Simulation summary

isolated Au(ads) on biaxially strained Ag(111) (ε = −1.5%, compressive) | transition-state theory on PBEsol with r2SCAN+rVV10's prefactor (remark: not checked against measurements; only a scale, as the barrier is under 3 kT) | single-path hopping rate in the most favorable direction at 100 °C: 9.8e+10 s⁻¹ | single-path hopping rate in the most favorable direction at 250 °C: 2e+11 s⁻¹ | single-path hopping rate in the most favorable direction at 400 °C: 2.9e+11 s⁻¹
gaseous IrS, name: iridium monosulfide | binary-encounter-Bethe (BEB) theory on G0W0 levels//ωB97X-D3(BJ) (remark: not checked against measurements) | total electron impact ionisation cross-section at 10 eV: 0.385 Å² | total electron impact ionisation cross-section at 12 eV: 1.45 Å² | total electron impact ionisation cross-section at 15 eV: 3.40 Å² | total electron impact ionisation cross-section at 20 eV: 5.97 Å² | total electron impact ionisation cross-section at 30 eV: 9.00 Å² | total electron impact ionisation cross-section at 50 eV: 10.9 Å²
monoclinic ZrO2 in P21/c, Cl on O's site next to Nb on Zr's site, in its lowest form at each charge | r2SCAN meta-GGA (remark: not checked against measurements) | charge-state -1 relaxation volume, Fermi level pinned to the valence band edge: 5.3 Å3 | V_rel (q = -1, EF = CBM): 5.2 Å3
SiH3Cl adsorbed on Si-terminated IrSi(011) (axes b < a < c) precovered with 4.4 PF3 per nm², slab area 1.57 × 10⁻¹⁴ cm² per cell | rev-vdW-DF2 | adsorbate net charge from Bader charge analysis: 0.03 e | adsorption-induced work function change: -0.24 eV | highest-frequency harmonic mode of the adsorbate: 2202 cm⁻¹
GaN(10-10) with NH2 and H coadsorbed one per site on all first-layer Ga and N atoms respectively, band of the rock of CH3 bonded to Si (the 3rd highest in wavenumber of 3 such; one mode per cell) at the reacting site after the step N-H* + SiMe3(NMe2) → N-SiMe3* + HNMe2, computational cell 1.0 nm² in area | DFT (PBEsol) (remark: another conformer than in r2SCAN+rVV10; the product may have lower forms) | harmonic vibrational frequency: 641 cm⁻¹
La-doped, O-deficient Pca2_1 HfO2 with La on 6.25% of cation sites and O vacancies on 1.56% (charge-compensating) plus 1.56% (uncompensated) of the O sites, zero stress, single Hf30La2O62 SQS, homogeneous polarization switching via Pbcm, O ions crossing the cation planes | r2SCAN+rVV10 (remark: an electronic state is unsure) | mean anion displacement relative to the cations: 0.675 angstrom | effective charge per anion over the polarization reversal path: -2.26 e
otherwise clean Ge(001)-2×1, reaction CH(CH3)2* → H* + C3H6(g) (β-hydride elimination; the group's β H atom goes to a surface Ge atom that is two bonds from its site) at the two atoms of one dimer (Ge-CH(CH3)2 and Ge-H), 2.56 nm² cell | HSE06-D3(BJ)//r2SCAN+rVV10 (remark: not checked against measurements) | activation energy: 1.95 eV | reverse barrier from the adsorbed products: 0.80 eV | overall activation energy, largest rise from any state to a later one, with desorption included: 2.04 eV
bond cleavage in HCHO* to yield CH2* and O* on Rh(111) with an acetylacetonate adlayer of 1.9 ligands nm⁻², 1.57 nm² cell, acac: acetylacetonate | optB88-vdW//rev-vdW-DF2 (remark: the same calculation in rev-vdW-DF2 missed its lab check on clean surfaces' barriers; the clean surface's cell may differ in width) | transition-state energy relative to that on the clean surface, both referenced to the gas phase: -0.04 eV
amorphous indium zinc oxide with an atomic In:Zn ratio of 1:1, O atom (bonded to 1 In and 3 Zn; 2.92 Å from the defect) at interstitial H (charge -1; as H on metal; nearest metals Zn at 1.7 Å, Zn at 1.8 Å, Zn at 2.8 Å, Zn at 3.1 Å and In at 3.5 Å) | r2SCAN meta-GGA (remark: such values missed their lab check; a learned potential made the glass; usually not the lowest form at this charge; the sign means little, as η is near 1) | ¹⁷O quadrupole coupling constant (C_Q): -2.65 MHz | asymmetry parameter η of the electric field gradient tensor: 0.90
cristobalite-like germanium(IV) selenide in I-42d, no. 122, interstitial W atom (W(i)), atoms exchanged with reservoirs of the pure elements | r2SCAN+rVV10 with HSE06 band edges (remark: a lower state may be missing; not checked against measurements) | midgap formation energy: 2.89 eV | energetically most favorable charge state, Fermi level halfway between VBM and CBM: 1 e
hydroxylated α-cristobalite SiO2(101) (single silanols, 4.9 OH/nm²), reaction O-H* + BCl3 + pyridine → O-BCl2* + pyridine·HCl (first ligand exchange), simulation box cross-sectional area: 1.63 nm2 | r2SCAN+rVV10 (remark: the saddle covers only a later part of the step) | calculated thin-slab band gap including surface states at the transition state: 3.68 eV
amorphous indium zinc oxide with an atomic In:Zn ratio of 1:5, O atom (bonded to 4 Zn; 3.44 Å from the defect) at interstitial H (charge -1; as a hydroxyl; nearest metals Zn at 2.5 Å, Zn at 2.5 Å, Zn at 2.6 Å, Zn at 2.7 Å and In at 2.9 Å) | LAK on r2SCAN geometries (remark: such values missed their lab check; a learned potential made the glass; it may ionize in a larger cell; metals trap two of the electrons, and in HSE06 such forms are almost never as stable as charge +1; includes a lasting rearrangement of the glass; the sign means little, as η is near 1) | ¹⁷O quadrupole coupling constant (C_Q): -1.96 MHz
GaSb (F-43m) with S on 6.25% of the Sb sites (1.1×10²¹ cm⁻³), periodic array of neutral dopants, at the undoped r2SCAN+rVV10 lattice, no spin-orbit coupling | TASK on r2SCAN geometries (remark: not checked against measurements; the band is ill-defined at some k-points) | fraction of spectral weight remaining in the unfolded band at the Fermi surface (FS): 52 % | S-derived fraction of the band at the Fermi level EF: 7.1 % | band weight on replaced host atom (undoped, at FS): 3.2 %
the reaction SiI* + H* → HI* + Si* on Si/Ti-terminated Ti5Si3(0001) | RPBE//rev-vdW-DF2 (remark: not checked against measurements; the program warned about an electronic state) | reaction energy for separately adsorbed reactants and products: 2.10 eV
4H-carborundum, B-Be pair (B(Si)–Be(Si)), 4H polytype, charge 0, spin 1/2, on the hexagonal site of Si and the hexagonal site of Si, about C1 symmetry, nucleus: Si with 4 C at 1.86 to 1.93 Å, 1.86 Å from the atom with the most spin | PBEsol on HSE06 geometries (remark: the cell is far too small for this state) | local spin population from Voronoi analysis: 0.003 electrons
Mg at the Σ5 (001) twist GB in fcc Ir, Ir-site substitution at the site of greatest compression, GB area per solute 0.74 nm² | r2SCAN meta-GGA (remark: this method missed its lab check) | impurity segregation energy with respect to the substitutional position in bulk Ir (negative = attractive): 0.02 eV
β-Ga2O3 (010) surface without adsorbates, surface Ga atom (bonded to 3 O, and to O of the adsorbate; level with the adsorbate-free surface's top heavy atom; one of 2 alike) beside reacted H2O2 (split into O2 (on Ga) and 2 × H (on O)), θ = 0.73 nm⁻² | HSE06 ΔSCF on r2SCAN+rVV10 geometries (remark: its lab check passed, but had no case like this; the surface is metastable, as it has a lower form; its calibration, in a metal, may not carry over; other products may be lower) | EB(Ga 2p3/2) (adsorbate-free surface E_vac = 0, calibrated to one experimental line): 1123.53 eV
TiCl4 on Al-terminated Al3Ti(110) with 3.6 preadsorbed CH3CH(CH2)CH3 per nm², slab area 1.4 × 10⁻¹⁴ cm² per cell | RPBE//rev-vdW-DF2 (remark: a rough estimate, and no saddle) | energy for the molecule to squeeze through the adlayer, with the gas-phase molecule as zero: 2.63 eV
LiF (100) surface, top Li atom (originally bonded to 5 F) carrying 1 NH2 (the surface has 1 F fewer), periodic surface cell, 1.18 nm² in area | r2SCAN+rVV10 | QTAIM charge of the Li atom: 0.91 e | combined Bader charge of the ligands: -0.87 e | outward displacement of the Li atom: 0.02 angstrom | minimum Li-surface bond length: 1.95 angstrom | number of unbroken bonds between the Li atom and the surface: 4
ordered In0.25Al0.75As in P-43m, no. 215, interstitial K atom (K(i)), ordered alloy | DD-RSH-CAM (remark: the carriers may be the host's own; a lower state may be missing; a further charge may be stable; this method missed its lab check) | only stable charge state: 1 e
substitutional Rh impurity at a lattice site 3.6 Å beneath the (100) surface of Cu | rev-vdW-DF2 | Rh z-coordinate relative to the top atoms of the clean slab (positive towards vacuum): -3.55 angstrom | Rh displacement from the ideal lattice site: 0.01 angstrom | distance between Rh and the closest Cu atom: 2.57 angstrom | Bader effective charge of Rh: -0.38 e | maximum displacement of the host atoms: 0.06 angstrom
bare hexagonal La2O3(0001), I atom (bonded to 3 La of the surface) of reacted SiH2I2 (split into H2ISi (on La and O) and I (on La)), coverage 0.83 per nm² | PBEsol ΔSCF on r2SCAN+rVV10 geometries (remark: not checked against measurements; other products may be lower; a little less sure, as it converged slowly) | I 3d5/2 XPS chemical shift referenced to the I atom bonded to Si in the free SiH2I2 molecule: -3.13 eV
beta-trisilicon tetranitride, Ge-Ge pair (Ge(Si)–Ge(Si)), net magnetization 1 μB (q = -1), 0 μB (q = -2), metastable geometry for q = -2 | DD-r2SCAN (remark: one charge is never the lowest (negative U); such values missed their lab check) | vertical photoionization energy for electron emission from charge state -2: 2.74 eV | vertical luminescence energy for valence-band hole capture, initial defect charge -2: 4.21 eV
aluminium nitride, interstitial Au atom (Au(i)), charge state +1 | DFT (PBEsol) (remark: rough, as an atom is too loosely held to be harmonic) | on-site force constant of Au along the softest direction: 2.2 eV/Å² | on-site force constant of Au along the intermediate principal axis: 15.4 eV/Å² | on-site IFC of Au (stiffest axis): 45.8 eV/Å²